Computed values

Zr<sub>3</sub>S<sub>4</sub>Se<sub>2</sub>, neutral vacancy on the Zr sublattice (site 2 of 2) in a sheet, 27-atom cell, chemical potentials of the pure elements
functional: GGA-PBEsol
remark: doubtful
formation energy: 8.6 eV

MoTa in R-3m, neutral Mo on the Ta site (next to 2 Mo and 6 Ta), in the tantalum-rich limit, using a cell of 32 atoms
functional: GGA-PBEsol
formation energy: -0.2 eV

Mo<sub>2</sub>PbCaO<sub>8</sub> in I-4, neutral vacancy on the Mo sublattice (site 2 of 2), 24-atom cell, chemical potentials of the pure elements
functional: GGA-PBEsol
formation energy: 14.8 eV

GeBi<sub>2</sub>Se<sub>4</sub> in R3m, neutral Ge self-interstitial, 28-atom cell, chemical potentials of the pure elements
functional: r²SCAN+rVV10
remark: doubtful
formation energy: 1.9 eV

ordered Sn<sub>0.5</sub>Ge<sub>0.25</sub>Si<sub>0.25</sub>O<sub>2</sub> in P2, neutral vacancy on the Sn sublattice (site 1 of 2), 48-atom cell, chemical potentials of the pure elements
functional: r2SCAN meta-GGA
formation energy: 11.8 eV

ordered W<sub>0.4</sub>Mo<sub>0.6</sub>N in P-6m2, neutral vacancy on the N sublattice (next to 6 Mo), 40-atom cell, chemical potentials of the pure elements
functional: LAK
remark: doubtful: it includes the strain energy of another functional's geometry
formation energy: -0.1 eV

TaWSSe3 in P3m1, neutral Ta-on-W antisite, 24-atom cell, from the pure elements
functional: DFT-LDA
remark: doubtful: it includes the strain energy of another functional's geometry
formation energy: -0.9 eV

ordered W<sub>0.25</sub>Mo<sub>0.75</sub>SSe in P3m1, neutral vacancy on the Se sublattice (site 3 of 4), 36-atom cell, chemical potentials of the pure elements
functional: PET-MAD-S 1.6+D3(BJ) (machine-learned potential)
formation energy: 3.2 eV

AlCu<sub>3</sub> in Pmmm, neutral vacancy on the Al sublattice, in the aluminum-rich limit, using a cell of 32 atoms
functional: MACE-MPA-0 (machine-learned potential)
formation energy: 1.5 eV

SrN<sub>2</sub> in I4/mmm, neutral vacancy on the Sr sublattice, in the nitrogen-rich limit, using a cell of 24 atoms
functional: r²SCAN+D3(BJ)
remark: doubtful: it includes the strain energy of another functional's geometry
formation energy: 1.1 eV

calcite-type GaBO<sub>3</sub>, neutral B on the Ga site, 40-atom cell, chemical potentials of the pure elements
functional: PET-OMat-S (machine-learned potential)
formation energy: 1.3 eV

ordered Ta<sub>0.5</sub>Nb<sub>0.5</sub>C in Pmma, neutral vacancy on the C sublattice (next to 4 Nb and 2 Ta), 32-atom cell, chemical potentials of the pure elements
functional: r2SCAN meta-GGA
remark: doubtful: it includes the strain energy of another functional's geometry
formation energy: 0.2 eV

ordered BaHf<sub>0.5</sub>Zr<sub>0.5</sub>O<sub>3</sub> in P4/mmm, neutral vacancy on the O sublattice (next to 1 Hf and 1 Zr), 30-atom cell, chemical potentials of the pure elements
functional: SevenNet-0 (machine-learned potential)
formation energy: 6.8 eV

MoSi<sub>3</sub>C<sub>4</sub> in P3m1, neutral vacancy on the C sublattice (site 1 of 4), 32-atom cell, chemical potentials of the pure elements
functional: rev-vdW-DF2
remark: doubtful: it includes the strain energy of another functional's geometry
formation energy: 0.7 eV

SnHf<sub>3</sub>O<sub>8</sub> in P-43m, neutral O self-interstitial, 24-atom cell, chemical potentials of the pure elements
functional: SevenNet-0+D3(BJ) (machine-learned potential)
formation energy: 1.5 eV

MoTaSe<sub>4</sub> in P-6m2, neutral O interstitial, 24-atom cell, chemical potentials of the pure elements
functional: r2SCAN meta-GGA
remark: doubtful: it includes the strain energy of another functional's geometry
formation energy: -0.9 eV

ordered Hf<sub>0.5</sub>Zr<sub>0.5</sub>SeTe in P2/m, neutral Hf on the Zr site, 24-atom cell, chemical potentials of the pure elements
functional: PET-OMat-S (machine-learned potential)
remark: doubtful: it includes the strain energy of another functional's geometry
formation energy: 0.2 eV

MgZn3O4 in P3m1, neutral Li interstitial, 32-atom cell, from the pure elements
functional: rSCAN
remark: doubtful: it includes the strain energy of another functional's geometry
formation energy: 0.1 eV

anatase HfO<sub>2</sub>, neutral vacancy on the Hf sublattice, in the hafnium-rich limit, using a cell of 30 atoms
functional: r2SCAN meta-GGA
formation energy: 18.9 eV

Nb<sub>3</sub>ZrC<sub>4</sub> in R-3m, neutral vacancy on the Nb sublattice (site 1 of 2), 32-atom cell, chemical potentials of the pure elements
functional: r2SCAN meta-GGA
formation energy: 5.9 eV

ordered BTa<sub>0.5</sub>Nb<sub>0.5</sub>O<sub>4</sub> in I-4m2, neutral Nb on the Ta site, 48-atom cell, chemical potentials of the pure elements
functional: SevenNet-0 (machine-learned potential)
formation energy: 1.2 eV

Ru<sub>2</sub>Bi<sub>2</sub>O<sub>7</sub> in I4<sub>1</sub>/amd, neutral H interstitial, 44-atom cell, chemical potentials of the pure elements
functional: MACE-MPA-0+D3(BJ) (machine-learned potential)
formation energy: -0.1 eV

In2GaSbAs2 in P3m1, neutral As interstitial, 36-atom cell, from the pure elements
functional: PBE+D3(BJ)
remark: doubtful: it includes the strain energy of another functional's geometry
formation energy: 2.3 eV

MoW<sub>2</sub>NbS<sub>8</sub> in Pmm2, neutral vacancy on the S sublattice (site 4 of 4), 24-atom cell, chemical potentials of the pure elements
functional: r²SCAN+rVV10
remark: doubtful: it includes the strain energy of another functional's geometry
formation energy: 3.6 eV

TiNbC2 in P4/mmm, neutral Ti-on-Nb antisite, 32-atom cell, from the pure elements
functional: PET-OMat-S (machine-learned potential)
formation energy: -0.7 eV

ordered Si<sub>0.5</sub>Ge<sub>0.5</sub> in P2<sub>1</sub>/m, neutral Ge self-interstitial, Ge-rich limit, 64-atom supercell under +2% (001) biaxial strain ({110} of the parent cubic lattice)
functional: r2SCAN meta-GGA
remark: doubtful: it includes the strain energy of another functional's geometry
formation energy: 4.3 eV

C15 YPt<sub>2</sub>, neutral N interstitial, in the yttrium-rich limit, using a cell of 24 atoms
functional: DFT-LDA
formation energy: 0.7 eV

GeBiSbTe₄ in R3m, Sb_Bi (q = 0) center, 28-atom supercell, referenced to the pure elements
functional: MACE-MPA-0 (machine-learned potential)
remark: doubtful: it includes the strain energy of another functional's geometry
formation energy: 0.2 eV

chalcopyrite GaAgS<sub>2</sub> in I-42d, neutral Ag on the Ga site, 32-atom cell, chemical potentials of the pure elements
functional: GGA-PBE
remark: doubtful
formation energy: 2.8 eV

MgB<sub>2</sub>TiO<sub>6</sub> in R-3, neutral vacancy on the B sublattice, 40-atom cell, chemical potentials of the pure elements
functional: GGA-PBEsol
formation energy: 10.4 eV

BaTiO3 in Pm, neutral Ti vacancy, 30-atom cell, from the pure elements
functional: MACE-MPA-0 (machine-learned potential)
formation energy: 13.5 eV

SnTiS<sub>3</sub>Se in P3m1, neutral S on the Sn site, 24-atom cell, chemical potentials of the pure elements
functional: PBE+D3(BJ)
formation energy: 2.0 eV